Computed values

AlGa3O6 (Cm) | LDA | enthalpy of mixing ΔH_mix from the C2/m end members Ga2O3 and Al2O3 7.665 meV per atom